Q: What does r2SCAN give for an O atom (bonded to 1 In and 2 Ga at 1.83 to 2.13 Å) in low-density amorphous InGaZnO₄ (5.24 g/cm³) (defect-free, quenched sample 2) (remark: such values missed their lab check; a learned potential made the glass)?
A: The NQCC C_Q for ¹⁷O is 3.73 MHz and the η_Q is 0.16.